Calculated properties

## CH3C(CH3)CHC(CH3)CH3(ads) on Ru(10-11)
rev-vdW-DF2 results
shortest C–Ru bond length between adsorbate and surface: 2.16 angstrom
shortest H–Ru bond length between adsorbate and surface: 1.96 angstrom
d_max(C-C) within the adsorbate: 1.52 angstrom
adsorbate C–H bond length: 1.15 angstrom